Relaxed structures from a DFT study of C on Al's site next to Ge on Al's site in Al2O3 (R-3c)

They can include metastable forms and reference structures, such as a clean host or a free molecule. Learned potentials proposed many of the starting structures, and made any amorphous part.

A periodic cell (Al74CGeO114, charge +1, net moment 1 μB), relaxed in DD-r2SCAN (32.2% exact exchange):
190
Lattice="4.7188 10.8976 -4.2966 7.0782 -9.5354 -4.2966 -11.797 -1.3622 -4.2966" pbc="T T T"
O -0.703 -1.471 -11.823
O 1.663 0.115 -11.829
O -0.903 1.369 -11.816
Al 0.007 0.005 -10.98
Al -0.002 -2.734 -10.499
Al -2.357 1.366 -10.508
Al 2.362 1.375 -10.473
O -1.638 -5.347 -9.665
O -3.806 -4.078 -9.662
O 0.906 -4.111 -9.668
O 3.07 -2.852 -9.656
O -1.633 -2.837 -9.667
O 0.728 -1.252 -9.677
O 5.44 -1.254 -9.659
O -3.962 -1.235 -9.712
O -1.438 0.006 -9.673
O 3.271 0.001 -9.659
O -4.003 1.26 -9.672
O 0.724 1.256 -9.669
O 5.443 1.252 -9.659
O -1.641 2.846 -9.668
O 3.072 2.852 -9.656
O -3.812 4.092 -9.661
O 0.897 4.11 -9.667
O -1.654 5.369 -9.663
Al -0.007 -5.464 -8.832
Al -4.711 -5.442 -8.83
Al -2.35 -1.36 -8.84
Al 2.355 -1.368 -8.826
Al 7.083 -1.363 -8.826
Al -4.731 2.729 -8.83
Al -0.004 2.735 -8.833
Al 4.715 2.73 -8.826
Al -2.396 6.789 -8.786
Al -4.724 -8.159 -8.351
Al -2.361 -4.075 -8.35
Al -4.681 0.018 -8.383
Al 0 0.003 -8.354
Al -2.371 4.076 -8.351
Al 2.35 -4.097 -8.348
Al 4.718 0 -8.341
Al 9.45 -0.002 -8.348
Al 2.353 4.099 -8.348
Al -4.736 8.13 -8.302
O -5.555 -1.351 -7.646
O -0.917 -9.503 -7.475
O -3.087 -8.27 -7.509
O -5.448 -6.683 -7.518
O -0.746 -6.686 -7.508
O 1.436 -5.468 -7.527
O -3.288 -5.425 -7.507
O -5.467 -4.166 -7.496
O -0.725 -4.196 -7.518
O 3.995 -4.212 -7.529
O -3.086 -2.604 -7.516
O 1.628 -2.619 -7.524
O 6.354 -2.613 -7.518
O -0.91 -1.362 -7.521
O 3.802 -1.368 -7.526
O 8.531 -1.367 -7.524
O -3.067 -0.108 -7.524
O 1.637 -0.111 -7.518
O 6.36 -0.11 -7.526
O -5.457 1.435 -7.496
O -0.725 1.476 -7.52
O 3.992 1.477 -7.526
O 8.727 1.479 -7.529
O -3.287 2.71 -7.518
O 1.432 2.731 -7.529
O 6.162 2.723 -7.518
O -5.457 3.952 -7.507
O -0.736 3.983 -7.519
O 3.995 3.985 -7.524
O 8.718 3.975 -7.52
O -3.093 5.548 -7.509
O -7.802 5.557 -7.518
O 1.623 5.576 -7.527
O -5.635 6.784 -7.508
O -0.933 6.832 -7.533
O -3.111 8.044 -7.475
Al -7.085 -6.811 -6.683
Al -2.386 -6.79 -6.666
Al 2.359 -6.82 -6.683
Al -0.003 -2.724 -6.683
Al 4.711 -2.731 -6.702
Al 9.437 -2.727 -6.683
Al -4.762 -2.647 -6.728
Al -7.126 1.287 -6.728
Al -2.358 1.357 -6.683
Al 2.356 1.371 -6.702
Al 7.086 1.359 -6.702
Al -4.726 5.416 -6.666
Al 4.719 5.45 -6.683
Al -0.009 5.453 -6.683
Al -2.36 9.535 -6.655
Al 2.368 -9.546 -6.176
Al 4.719 -5.455 -6.211
Al -4.742 -5.417 -6.206
Al -0.009 -5.443 -6.202
Al -2.363 -1.365 -6.215
Al 2.364 -1.376 -6.21
Al 7.086 -1.351 -6.21
Al -9.435 2.723 -6.215
Al -4.737 2.689 -6.206
Al -0.007 2.725 -6.211
Al 4.703 2.726 -6.21
Al -2.374 6.807 -6.176
Al 2.367 6.814 -6.202
Al 7.076 6.815 -6.215
O 3.084 -8.068 -5.372
O 0.909 -6.817 -5.38
O 5.643 -6.814 -5.372
O 3.082 -5.57 -5.376
O 7.808 -5.558 -5.364
O -1.655 -5.542 -5.371
O -8.703 -3.954 -5.369
O 0.718 -3.979 -5.37
O 5.451 -3.975 -5.375
O -4.079 -3.918 -5.354
O 3.27 -2.764 -5.415
O -1.454 -2.72 -5.368
O -4.024 -1.473 -5.369
O 0.729 -1.477 -5.366
O 5.44 -1.456 -5.378
O -1.64 0.102 -5.364
O 3.096 0.102 -5.378
O -8.511 1.339 -5.369
O -3.825 1.332 -5.367
O 0.909 1.352 -5.375
O 5.617 1.353 -5.378
O -6.366 2.513 -5.354
O -1.646 2.605 -5.372
O 3.049 2.635 -5.415
O -4.01 4.171 -5.37
O 0.712 4.201 -5.376
O 5.433 4.192 -5.366
O -1.452 5.448 -5.372
O 3.272 5.453 -5.37
O 0.719 6.706 -5.38
O 5.448 6.704 -5.368
O 3.105 8.289 -5.371
O 0.933 9.534 -5.36
O -6.353 -2.517 -5.329
O -8.442 -1.415 -5.329
O -6.443 -0.156 -5.329
C -7.079 -1.363 -5.115
Al 4.729 -8.176 -4.536
Al -2.37 -4.074 -4.535
Al 2.355 -4.097 -4.543
Al -9.439 0.041 -4.489
Al -4.684 -0.02 -4.489
Al 0 -0.012 -4.533
Al -2.368 4.078 -4.536
Al 2.351 4.094 -4.543
Al 4.734 8.175 -4.535
Ge 4.718 0 -4.373
Al 2.36 -6.814 -4.057
Al 4.714 -2.768 -4.087
Al 0.009 -2.73 -4.054
Al -2.346 1.358 -4.055
Al 2.323 1.386 -4.087
Al -0.004 5.448 -4.057
Al 4.708 5.442 -4.054
Al -4.675 -2.717 -4.005
Al -7.108 1.397 -4.005
O 3.966 -1.326 -3.349
O 3.946 1.314 -3.349
O 1.633 -5.344 -3.224
O -0.913 -4.086 -3.221
O 3.798 -4.102 -3.228
O -3.059 -2.823 -3.211
O 1.646 -2.838 -3.219
O -5.413 -1.267 -3.179
O -0.696 -1.253 -3.211
O -3.26 -0.004 -3.212
O 1.484 0.005 -3.2
O -5.452 1.225 -3.236
O -0.705 1.247 -3.222
O -3.083 2.82 -3.223
O 1.625 2.847 -3.228
O -0.918 4.083 -3.224
O 3.796 4.079 -3.22
O 1.632 5.342 -3.224
Al -2.329 -1.352 -2.369
Al 2.447 -1.365 -2.431
Al 0.002 2.729 -2.386
Al 0.038 0.002 -1.91
O 1.004 -1.321 -1.057
O -1.609 -0.109 -1.073
O 0.757 1.47 -1.07

A periodic cell (Al74CGeO114), relaxed in DD-r2SCAN (32.2% exact exchange):
190
Lattice="4.7188 10.8976 -4.2966 7.0782 -9.5354 -4.2966 -11.797 -1.3622 -4.2966" pbc="T T T"
O -0.708 -1.473 -11.82
O 1.649 0.118 -11.82
O -0.909 1.369 -11.815
Al 0.006 0.005 -10.978
Al -0.003 -2.736 -10.501
Al -2.361 1.364 -10.509
Al 2.367 1.375 -10.458
O -1.642 -5.344 -9.665
O -3.81 -4.076 -9.664
O 0.901 -4.113 -9.669
O -1.636 -2.837 -9.666
O 0.722 -1.256 -9.674
O 5.455 -1.263 -9.684
O -3.967 -1.235 -9.718
O -1.442 0.004 -9.672
O 3.256 -0.008 -9.684
O -4.006 1.259 -9.673
O 0.718 1.258 -9.663
O 5.443 1.269 -9.684
O -1.642 2.842 -9.668
O -3.814 4.087 -9.667
O 0.892 4.116 -9.663
O -1.653 5.361 -9.664
O 3.064 -2.872 -9.643
O 3.058 2.868 -9.643
Al -0.011 -5.46 -8.831
Al -4.71 -5.439 -8.83
Al -2.357 -1.361 -8.84
Al 2.362 -1.363 -8.842
Al 7.076 -1.36 -8.842
Al -4.732 2.727 -8.83
Al -0.003 2.736 -8.833
Al 4.716 2.721 -8.842
Al -2.395 6.783 -8.78
Al 4.718 0 -8.458
Al -4.731 -8.155 -8.351
Al -4.683 0.02 -8.387
Al -0.001 0.001 -8.355
Al -2.37 4.067 -8.351
Al -2.368 -4.069 -8.346
Al 2.349 -4.095 -8.349
Al 9.449 -0.005 -8.349
Al 2.356 4.099 -8.349
Al -4.745 8.138 -8.314
O -5.558 -1.344 -7.648
O -3.12 -8.254 -7.506
O -5.454 -6.678 -7.521
O -0.745 -6.674 -7.512
O 1.437 -5.462 -7.523
O -3.29 -5.423 -7.509
O -5.469 -4.162 -7.492
O -0.728 -4.189 -7.518
O 3.997 -4.211 -7.528
O -3.097 -2.601 -7.515
O 1.625 -2.618 -7.524
O 6.356 -2.617 -7.519
O -0.913 -1.362 -7.522
O 3.804 -1.363 -7.547
O 8.531 -1.37 -7.524
O -3.068 -0.106 -7.53
O 1.633 -0.111 -7.519
O 6.355 -0.111 -7.547
O -5.459 1.431 -7.492
O -0.726 1.474 -7.519
O 3.995 1.473 -7.547
O 8.725 1.48 -7.528
O -3.288 2.702 -7.521
O 1.433 2.73 -7.528
O 6.165 2.726 -7.519
O -5.457 3.949 -7.509
O -0.732 3.977 -7.518
O 3.998 3.987 -7.524
O 8.718 3.977 -7.519
O -3.09 5.512 -7.506
O -7.807 5.551 -7.518
O 1.629 5.572 -7.523
O -5.646 6.779 -7.512
O -0.928 6.818 -7.524
O -0.98 -9.395 -7.434
O -3.172 7.936 -7.434
Al -2.36 9.535 -6.993
Al -7.086 -6.808 -6.681
Al -2.388 -6.793 -6.669
Al 2.361 -6.82 -6.682
Al -0.002 -2.72 -6.681
Al 4.709 -2.718 -6.713
Al 9.434 -2.728 -6.681
Al -4.795 -2.632 -6.701
Al -7.122 1.25 -6.701
Al -2.359 1.354 -6.681
Al 2.369 1.366 -6.713
Al 7.077 1.351 -6.713
Al -4.721 5.415 -6.669
Al 4.723 5.447 -6.681
Al -0.009 5.451 -6.682
Al 2.366 -9.549 -6.161
Al -4.742 -5.412 -6.206
Al -0.009 -5.441 -6.204
Al 4.721 -5.449 -6.212
Al -2.366 -1.368 -6.218
Al 2.368 -1.373 -6.224
Al 7.082 -1.349 -6.224
Al -9.43 2.721 -6.218
Al -4.74 2.686 -6.206
Al -0.002 2.722 -6.212
Al 4.704 2.721 -6.224
Al -2.375 6.811 -6.161
Al 2.37 6.814 -6.204
Al 7.076 6.819 -6.218
O 3.089 -8.063 -5.367
O 0.91 -6.809 -5.378
O 5.641 -6.811 -5.371
O 3.084 -5.566 -5.376
O 7.805 -5.553 -5.371
O -1.654 -5.536 -5.372
O -8.702 -3.967 -5.375
O 0.72 -3.976 -5.37
O 5.452 -3.972 -5.376
O -4.065 -3.925 -5.353
O 3.272 -2.759 -5.422
O -1.448 -2.718 -5.368
O -4.012 -1.467 -5.375
O 0.734 -1.475 -5.368
O 5.441 -1.454 -5.384
O -1.634 0.102 -5.371
O 3.098 0.101 -5.384
O -8.522 1.346 -5.375
O -3.818 1.336 -5.367
O 0.912 1.35 -5.376
O 5.616 1.352 -5.384
O -6.366 2.529 -5.353
O -1.641 2.606 -5.372
O 3.052 2.631 -5.422
O -4.012 4.163 -5.367
O 0.716 4.198 -5.376
O 5.434 4.187 -5.368
O -1.449 5.442 -5.367
O 3.274 5.45 -5.37
O 0.725 6.702 -5.378
O 5.448 6.699 -5.368
O 3.11 8.286 -5.372
O -6.319 -2.535 -5.265
O -8.474 -1.434 -5.265
O -6.443 -0.118 -5.265
O 0.954 9.538 -5.346
C -7.079 -1.362 -4.794
Al 4.73 -8.177 -4.536
Al -2.364 -4.072 -4.535
Al 2.359 -4.09 -4.543
Al -9.444 0.044 -4.483
Al -4.678 -0.017 -4.484
Al 0.003 -0.013 -4.534
Al -2.369 4.078 -4.536
Al 2.356 4.088 -4.543
Al 4.733 8.169 -4.535
Ge 4.718 0 -4.372
Al 2.361 -6.812 -4.058
Al 4.717 -2.766 -4.091
Al -2.338 1.363 -4.055
Al 2.323 1.383 -4.091
Al -0.002 5.447 -4.058
Al -4.676 -2.729 -4.017
Al 0.019 -2.727 -4.049
Al -7.097 1.401 -4.017
Al 4.707 5.433 -4.049
O 3.974 -1.327 -3.352
O 3.941 1.307 -3.352
O 1.635 -5.341 -3.225
O -0.905 -4.088 -3.221
O 3.801 -4.102 -3.234
O -3.049 -2.83 -3.215
O 1.655 -2.83 -3.218
O -0.693 -1.251 -3.212
O -3.229 0.017 -3.21
O 1.489 0.005 -3.196
O -5.442 1.236 -3.227
O -0.697 1.25 -3.225
O -3.079 2.826 -3.221
O 1.624 2.845 -3.234
O -0.915 4.083 -3.223
O 3.8 4.067 -3.218
O 1.635 5.34 -3.225
O -5.288 -1.266 -3.137
Al -2.33 -1.348 -2.373
Al 2.477 -1.344 -2.404
Al 0.006 2.729 -2.385
Al 0.043 0.001 -1.909
O 0.992 -1.329 -1.056
O -1.601 -0.108 -1.07
O 0.75 1.474 -1.07

A periodic cell (Al74CGeO114, charge +1, net moment 1 μB), relaxed in r2SCAN:
190
Lattice="4.7594 10.9914 -4.332 7.1392 -9.6175 -4.332 -11.8986 -1.3739 -4.332" pbc="T T T"
O -0.708 -1.484 -11.921
O 1.678 0.117 -11.927
O -0.91 1.381 -11.913
Al 0.007 0.005 -11.072
Al -0.002 -2.758 -10.583
Al -2.376 1.378 -10.593
Al 2.384 1.388 -10.556
O 0.735 -1.263 -9.757
O -3.995 -1.245 -9.793
O -1.449 0.006 -9.753
O -4.036 1.272 -9.751
O -1.651 -5.393 -9.745
O -3.838 -4.114 -9.742
O 0.914 -4.146 -9.748
O -1.647 -2.862 -9.747
O 3.097 -2.877 -9.735
O 5.487 -1.264 -9.74
O 3.3 0.002 -9.74
O 0.731 1.267 -9.749
O 5.49 1.262 -9.74
O -1.655 2.871 -9.749
O 3.099 2.878 -9.735
O -3.844 4.128 -9.741
O 0.905 4.146 -9.747
O -1.668 5.416 -9.743
Al -4.75 -5.489 -8.905
Al -0.007 -5.51 -8.907
Al -2.37 -1.371 -8.916
Al 2.376 -1.379 -8.902
Al 7.145 -1.375 -8.902
Al -4.771 2.753 -8.905
Al -0.004 2.759 -8.908
Al 4.756 2.753 -8.902
Al -2.418 6.847 -8.859
Al -4.72 0.02 -8.452
Al -4.764 -8.229 -8.418
Al -2.381 -4.11 -8.418
Al 2.371 -4.132 -8.415
Al 0 0.003 -8.421
Al 4.759 0 -8.409
Al 9.532 -0.002 -8.415
Al -2.391 4.111 -8.418
Al 2.374 4.134 -8.415
Al -4.778 8.2 -8.367
O -5.599 -1.36 -7.706
O -3.114 -8.34 -7.571
O -5.495 -6.74 -7.58
O -0.752 -6.743 -7.569
O -3.316 -5.471 -7.57
O 1.448 -5.515 -7.589
O -5.513 -4.202 -7.557
O -0.731 -4.232 -7.58
O 4.03 -4.249 -7.592
O -3.111 -2.626 -7.579
O 1.642 -2.641 -7.587
O 6.409 -2.636 -7.581
O -0.917 -1.373 -7.584
O 3.835 -1.379 -7.588
O 8.605 -1.379 -7.587
O -3.093 -0.108 -7.587
O 1.651 -0.112 -7.581
O 6.415 -0.111 -7.588
O -5.504 1.448 -7.557
O -0.731 1.489 -7.583
O 4.027 1.49 -7.588
O 8.803 1.493 -7.592
O -3.315 2.734 -7.58
O 6.216 2.747 -7.581
O 1.444 2.755 -7.592
O -5.504 3.986 -7.57
O -0.742 4.017 -7.581
O 4.03 4.02 -7.587
O 8.794 4.01 -7.583
O -7.869 5.605 -7.58
O -3.12 5.596 -7.571
O 1.638 5.624 -7.589
O -5.684 6.842 -7.569
O -0.941 6.891 -7.595
O -0.925 -9.581 -7.535
O -3.139 8.111 -7.535
Al 4.752 -2.755 -6.76
Al -4.8 -2.67 -6.786
Al -7.187 1.3 -6.786
Al 2.377 1.384 -6.76
Al 7.148 1.371 -6.76
Al -7.145 -6.869 -6.741
Al 2.38 -6.879 -6.74
Al -2.406 -6.847 -6.723
Al 9.519 -2.75 -6.741
Al -0.003 -2.747 -6.741
Al -2.378 1.369 -6.741
Al -4.767 5.462 -6.723
Al -0.009 5.5 -6.74
Al 4.761 5.497 -6.741
Al -2.38 9.617 -6.716
Al -4.783 -5.463 -6.255
Al -0.008 -5.49 -6.251
Al 4.761 -5.502 -6.261
Al -2.383 -1.377 -6.265
Al 2.384 -1.389 -6.26
Al 7.149 -1.362 -6.26
Al -9.516 2.747 -6.265
Al -4.777 2.711 -6.255
Al -0.007 2.749 -6.261
Al 4.743 2.751 -6.26
Al 2.388 6.873 -6.251
Al 7.137 6.873 -6.265
Al 2.389 -9.628 -6.224
Al -2.394 6.866 -6.224
O 3.299 -2.788 -5.461
O 3.075 2.658 -5.461
O 3.111 -8.137 -5.417
O 0.918 -6.875 -5.425
O 5.693 -6.873 -5.417
O -1.669 -5.589 -5.416
O 3.109 -5.618 -5.421
O 7.876 -5.605 -5.409
O -8.778 -3.987 -5.414
O -4.113 -3.952 -5.398
O 0.724 -4.013 -5.415
O 5.498 -4.011 -5.419
O -1.466 -2.744 -5.413
O -6.407 -2.541 -5.374
O -4.057 -1.486 -5.414
O 0.735 -1.49 -5.41
O 5.491 -1.476 -5.423
O -8.516 -1.425 -5.374
O -6.496 -0.157 -5.374
O -1.654 0.103 -5.409
O 3.115 0.104 -5.423
O -3.858 1.344 -5.411
O -8.584 1.352 -5.414
O 0.916 1.365 -5.419
O 5.671 1.372 -5.423
O -6.42 2.536 -5.398
O -1.66 2.627 -5.417
O -4.044 4.207 -5.415
O 0.718 4.238 -5.421
O 5.481 4.229 -5.41
O -1.464 5.495 -5.417
O 3.301 5.5 -5.415
O 0.725 6.764 -5.425
O 5.495 6.762 -5.413
O 3.133 8.361 -5.416
O 0.942 9.616 -5.403
C -7.14 -1.374 -5.149
Al 4.77 -8.246 -4.576
Al -2.389 -4.109 -4.575
Al 2.377 -4.132 -4.584
Al 0 -0.012 -4.573
Al -2.388 4.113 -4.576
Al 2.372 4.129 -4.584
Al 4.774 8.245 -4.575
Al -9.52 0.044 -4.527
Al -4.722 -0.022 -4.527
Ge 4.759 0 -4.407
Al 2.382 -6.872 -4.089
Al 0.01 -2.753 -4.086
Al 4.756 -2.792 -4.12
Al -2.365 1.37 -4.086
Al 2.342 1.398 -4.12
Al -0.004 5.494 -4.089
Al 4.749 5.489 -4.086
Al -4.713 -2.742 -4.035
Al -7.168 1.411 -4.035
O 4.001 -1.341 -3.374
O 3.976 1.327 -3.374
O 1.648 -5.389 -3.252
O 3.832 -4.137 -3.255
O -5.498 1.236 -3.263
O 1.64 2.871 -3.255
O -0.925 4.118 -3.251
O 1.647 5.388 -3.252
O -0.921 -4.121 -3.248
O 1.661 -2.863 -3.247
O -3.084 -2.848 -3.237
O -5.456 -1.278 -3.203
O -0.701 -1.263 -3.238
O -3.287 -0.004 -3.239
O 1.497 0.005 -3.225
O -0.711 1.258 -3.248
O -3.109 2.845 -3.249
O 3.829 4.114 -3.247
Al 2.467 -1.378 -2.454
Al -2.348 -1.363 -2.391
Al 0.003 2.752 -2.409
Al 0.04 0.003 -1.923
O 1.013 -1.332 -1.066
O -1.622 -0.11 -1.083
O 0.764 1.483 -1.079

A periodic cell (Al74CGeO114), relaxed in r2SCAN:
190
Lattice="4.7594 10.9914 -4.332 7.1392 -9.6175 -4.332 -11.8986 -1.3739 -4.332" pbc="T T T"
O -0.714 -1.486 -11.917
O 1.664 0.119 -11.917
O -0.916 1.381 -11.912
Al 0.006 0.006 -11.071
Al -0.003 -2.759 -10.585
Al -2.381 1.376 -10.594
Al 2.388 1.386 -10.541
O 0.728 -1.266 -9.754
O 5.503 -1.274 -9.762
O -4 -1.245 -9.799
O -1.454 0.005 -9.752
O 3.285 -0.007 -9.762
O -4.039 1.271 -9.752
O 5.491 1.28 -9.762
O -1.656 -5.39 -9.745
O -3.841 -4.111 -9.744
O 0.91 -4.147 -9.749
O -1.65 -2.861 -9.746
O 3.091 -2.897 -9.722
O 0.725 1.269 -9.743
O -1.655 2.867 -9.748
O 3.085 2.893 -9.722
O -3.846 4.123 -9.747
O 0.901 4.152 -9.744
O -1.667 5.407 -9.744
Al -4.75 -5.487 -8.906
Al -0.011 -5.506 -8.906
Al -2.377 -1.372 -8.915
Al 2.382 -1.374 -8.916
Al 7.138 -1.372 -8.916
Al 4.758 2.745 -8.916
Al -4.772 2.752 -8.906
Al -0.003 2.76 -8.908
Al -2.416 6.84 -8.854
Al -4.723 0.022 -8.455
Al 4.759 0 -8.527
Al -4.772 -8.225 -8.418
Al -2.388 -4.104 -8.413
Al 2.37 -4.13 -8.416
Al -0.001 0.002 -8.422
Al 9.531 -0.005 -8.416
Al -2.39 4.102 -8.418
Al 2.378 4.134 -8.416
Al -4.787 8.208 -8.381
O -5.602 -1.352 -7.708
O -3.146 -8.325 -7.569
O -5.5 -6.735 -7.583
O -0.75 -6.731 -7.573
O -3.318 -5.47 -7.572
O 1.45 -5.509 -7.585
O -5.515 -4.198 -7.553
O -0.733 -4.225 -7.58
O 4.032 -4.247 -7.59
O -3.123 -2.623 -7.577
O 1.639 -2.64 -7.586
O 6.412 -2.64 -7.581
O -0.92 -1.374 -7.584
O 3.837 -1.374 -7.609
O 8.605 -1.382 -7.586
O -3.094 -0.107 -7.593
O 1.647 -0.111 -7.581
O 6.411 -0.112 -7.609
O -5.506 1.445 -7.553
O -0.732 1.488 -7.582
O 4.031 1.486 -7.609
O 8.801 1.493 -7.59
O -3.316 2.726 -7.583
O 1.445 2.754 -7.59
O 6.219 2.751 -7.581
O -5.503 3.983 -7.572
O -0.738 4.011 -7.58
O 4.033 4.022 -7.586
O 8.794 4.011 -7.582
O -7.873 5.599 -7.58
O -3.116 5.559 -7.569
O 1.643 5.62 -7.585
O -5.694 6.837 -7.573
O -0.936 6.876 -7.585
O -0.987 -9.475 -7.495
O -3.2 8.004 -7.495
Al -2.38 9.617 -7.056
Al -4.834 -2.655 -6.759
Al 4.75 -2.742 -6.772
Al -7.182 1.263 -6.759
Al 2.39 1.379 -6.772
Al 7.139 1.362 -6.772
Al -7.146 -6.867 -6.739
Al -2.408 -6.851 -6.726
Al 2.382 -6.878 -6.739
Al 9.516 -2.752 -6.739
Al -0.002 -2.744 -6.739
Al -2.379 1.366 -6.739
Al -4.761 5.462 -6.726
Al -0.008 5.498 -6.739
Al 4.764 5.495 -6.739
Al -4.782 -5.459 -6.255
Al -0.008 -5.488 -6.253
Al 4.762 -5.496 -6.262
Al -2.386 -1.38 -6.268
Al 2.389 -1.386 -6.273
Al 7.145 -1.36 -6.273
Al -9.511 2.745 -6.268
Al -4.781 2.709 -6.255
Al -0.002 2.745 -6.262
Al 4.745 2.746 -6.273
Al 2.391 6.873 -6.253
Al 7.137 6.878 -6.268
Al 2.386 -9.632 -6.209
Al -2.395 6.871 -6.209
O 3.301 -2.784 -5.467
O 3.078 2.654 -5.467
O 3.116 -8.132 -5.411
O 0.919 -6.868 -5.422
O 5.69 -6.87 -5.416
O -1.667 -5.584 -5.417
O 3.111 -5.614 -5.42
O 7.873 -5.601 -5.415
O -8.778 -4.001 -5.42
O -4.098 -3.96 -5.397
O 0.727 -4.01 -5.414
O 5.5 -4.007 -5.42
O -1.46 -2.741 -5.413
O -4.045 -1.48 -5.42
O 0.74 -1.488 -5.412
O 5.492 -1.474 -5.429
O -1.648 0.104 -5.415
O 3.116 0.103 -5.429
O -3.85 1.348 -5.412
O -8.595 1.358 -5.42
O 0.919 1.362 -5.42
O 5.67 1.371 -5.429
O -6.421 2.553 -5.397
O -1.655 2.628 -5.416
O -4.046 4.2 -5.412
O 0.722 4.234 -5.42
O 5.481 4.225 -5.412
O -1.462 5.489 -5.411
O 3.303 5.497 -5.414
O 0.732 6.759 -5.422
O 5.495 6.757 -5.413
O 3.137 8.357 -5.417
O 0.963 9.62 -5.39
O -6.368 -2.565 -5.314
O -8.556 -1.446 -5.314
O -6.493 -0.111 -5.314
C -7.139 -1.374 -4.828
Al 4.771 -8.248 -4.576
Al -2.383 -4.107 -4.574
Al 2.38 -4.125 -4.583
Al 0.003 -0.013 -4.574
Al -2.389 4.113 -4.576
Al 2.377 4.123 -4.583
Al 4.774 8.239 -4.574
Al -9.526 0.046 -4.522
Al -4.716 -0.017 -4.522
Ge 4.759 0 -4.406
Al 2.382 -6.87 -4.09
Al 0.019 -2.75 -4.081
Al 4.76 -2.791 -4.124
Al -2.358 1.375 -4.086
Al 2.342 1.395 -4.124
Al -0.001 5.494 -4.09
Al 4.748 5.48 -4.081
Al -4.715 -2.754 -4.049
Al -7.156 1.415 -4.049
O 4.01 -1.342 -3.376
O 3.972 1.32 -3.376
O 1.65 -5.386 -3.252
O 3.834 -4.138 -3.261
O -5.488 1.247 -3.253
O -0.703 1.261 -3.251
O 1.639 2.87 -3.261
O 1.649 5.385 -3.252
O -0.912 -4.123 -3.248
O -3.074 -2.855 -3.241
O 1.669 -2.854 -3.245
O -5.332 -1.277 -3.163
O -0.698 -1.262 -3.24
O -3.257 0.017 -3.237
O 1.501 0.005 -3.222
O -3.105 2.851 -3.248
O -0.923 4.118 -3.25
O 3.833 4.103 -3.245
Al -2.35 -1.359 -2.394
Al 2.497 -1.356 -2.427
Al 0.006 2.752 -2.407
Al 0.044 0.001 -1.923
O 0.999 -1.341 -1.065
O -1.614 -0.109 -1.08
O 0.757 1.487 -1.08
